{"formula": "amorphous SiOCN network in which 11% of the atoms are hydrogen (simulation cell Si₄₀O₄₀N₁₈C₁₀H₁₄)", "case": "reaction Si-C + H2O → Si-OH + H-C of one molecule with one Si-C bond, at one 1.98 Å bond picked for a low transition state and for a low product, with the attacked Si bonded to 2 O, 1 N and 1 C, and the leaving C to 2 H and 2 Si at angles of 97°, 109° and 140° to the bond", "xc": "PBE0-D3(BJ) on r²SCAN+rVV10 geometries", "remark": "not checked against measurements; the glass is a bond-switching model", "encounter complex energy relative to the infinitely separated molecule and glass [eV]": -0.62}
{"formula": "fluorosilicate glass (SiOF) with 7% F (modelled as Si36F8O68)", "case": "reaction Si-O + HF → Si-F + H-O of one molecule with one Si-O bond, at one 1.62 Å bond picked as typical, with the attacked Si bonded to 4 O, and the leaving O to 2 Si at an angle of 142° to the bond", "xc": "rev-vdW-DF2 on r²SCAN+rVV10 geometries", "remark": "not checked against measurements; the glass is a bond-switching model", "encounter complex energy relative to the infinitely separated molecule and glass [eV]": -0.44}
{"formula": "phosphosilicate glass with one P to eight Si (modelled as Si32P4O74)", "case": "reaction Si-O + HCl → Si-Cl + H-O of one molecule with one Si-O bond, at one 1.63 Å bond picked as typical, with the attacked Si bonded to 4 O, and the leaving O to 2 Si at an angle of 156° to the bond", "xc": "r²SCAN on r²SCAN+rVV10 geometries", "remark": "not checked against measurements; the glass is a bond-switching model", "encounter complex energy relative to the infinitely separated molecule and glass [eV]": -0.20}
{"formula": "amorphous SiCN:H dielectric whose H atomic fraction is 39% (represented by Si₃₆N₂₂C₂₈H₅₄)", "case": "reaction Si-CH3 + H2 → Si-H + CH4 of one molecule with one Si-CH3 bond, one bond selected for low ETS, r = 1.87 Å, θ(Si–C–X) = 109°/110°/114°, nearest neighbors of attacked Si: 2 N and 2 C, of leaving C: 3 H and 1 Si", "xc": "r²SCAN on r²SCAN+rVV10 geometries", "remark": "not checked against measurements; the glass is a bond-switching model", "encounter complex energy relative to the infinitely separated molecule and glass [eV]": 0.00}
{"formula": "HfO₂ with an amorphous structure", "case": "reaction Hf-O + H2O → Hf-OH + H-O of one molecule with one Hf-O bond, bond selected as typical, Hf–O distance 2.48 Å, first shell of 7 O for the attacked Hf and 3 Hf for the leaving O, Hf–O–Hf angles involving the bond 96°, 138°", "xc": "r²SCAN+rVV10", "remark": "not checked against measurements; a learned potential made the glass; other bonds change too; the search is unsure in glasses with a metal; includes a lasting rearrangement of the glass", "encounter complex energy relative to the infinitely separated molecule and glass [eV]": 2.72}
{"formula": "methylated silica glass (SiCOH) with equal numbers of methyl groups and Si atoms (simulation cell Si₂₂C₂₂O₃₃H₆₆)", "case": "reaction Si-CH3 + HCl → Si-Cl + CH4 of one molecule with one Si-CH3 bond, scission of a representative 1.84 Å bond, with 3 O and 1 C around the attacked silicon and 3 H and 1 Si around the leaving carbon, whose other bonds lie 109°, 112° and 112° from it", "xc": "r²SCAN on r²SCAN+rVV10 geometries", "remark": "not checked against measurements; the glass is a bond-switching model", "encounter complex energy relative to the infinitely separated molecule and glass [eV]": -0.28}
{"formula": "organosilicate glass (SiCOH) with CH3/Si = 2/3 (Si₂₇C₁₈O₄₅H₅₄ model)", "case": "reaction Si-CH3 + H2O → Si-OH + CH4 of one molecule with one Si-CH3 bond, scission of a representative 1.84 Å bond, with 3 O and 1 C around the attacked silicon and 3 H and 1 Si around the leaving carbon, whose other bonds lie 110°, 111° and 111° from it", "xc": "r²SCAN+rVV10", "remark": "not checked against measurements; the glass is a bond-switching model", "encounter complex energy relative to the infinitely separated molecule and glass [eV]": -0.39}
{"formula": "amorphous Si₂₈B₆P₄O₇₅ (BPSG, 3 B : 2 P : 14 Si)", "case": "reaction P=O + H2O → P(OH)-OH of one molecule with one P=O bond, at one 1.46 Å bond picked for a low product, with the attacked P bonded to 4 O, and the double bond's O to 1 P", "xc": "r²SCAN+rVV10", "remark": "not checked against measurements; the glass is a bond-switching model; other bonds change too", "encounter complex energy relative to the infinitely separated molecule and glass [eV]": -1.05}
{"formula": "SiO₂ with an amorphous structure", "case": "reaction Si-O + H2 → Si-H + H-O of one molecule with one Si-O bond, one site chosen for a low-lying TS, d(Si–O) = 1.62 Å, ∠Si–O–Si = 132°, 4 O on the attacked Si, 2 Si on the leaving O", "xc": "r²SCAN on r²SCAN+rVV10 geometries", "remark": "not checked against measurements; a learned potential made the glass", "encounter complex energy relative to the infinitely separated molecule and glass [eV]": -0.01}
{"formula": "hydrogenated amorphous silicon carbide (a-SiC:H, 42 at.% H, Si₄₀C₄₄H₆₀ cell)", "case": "reaction Si-C + NH3 → Si-NH2 + H-C of one molecule with one Si-C bond, at one typical 1.9 Å bond of the attacked SiC4 unit, leaving-group C attached to 2 H and 2 Si, its other bonds at 106°, 108° and 109° to this one", "xc": "r²SCAN on r²SCAN+rVV10 geometries", "remark": "not checked against measurements; the glass is a bond-switching model", "encounter complex energy relative to the infinitely separated molecule and glass [eV]": 0.23}
{"formula": "organosilicate glass (SiCOH) with CH2 as a quarter of its bridges (modelled as Si32C16O48H32)", "case": "reaction Si-C + HF → Si-F + H-C of one molecule with one Si-C bond, at one 1.86 Å bond picked as typical, with the attacked Si bonded to 2 O and 2 C, and the leaving C to 2 H and 2 Si at angles of 108°, 110° and 118° to the bond", "xc": "PBE0-D3(BJ) on r²SCAN+rVV10 geometries", "remark": "not checked against measurements; the glass is a bond-switching model", "encounter complex energy relative to the infinitely separated molecule and glass [eV]": -0.47}
{"formula": "methylated silica glass (SiCOH) with three Si atoms per methyl group (simulation cell Si₃₀C₁₀O₅₅H₃₀)", "case": "reaction Si-CH3 + H2O → Si-OH + CH4 of one molecule with one Si-CH3 bond, scission of a representative 1.83 Å bond, with 3 O and 1 C around the attacked silicon and 3 H and 1 Si around the leaving carbon, whose other bonds lie 110°, 111° and 111° from it", "xc": "rev-vdW-DF2 on r²SCAN+rVV10 geometries", "remark": "not checked against measurements; the glass is a bond-switching model", "encounter complex energy relative to the infinitely separated molecule and glass [eV]": -0.46}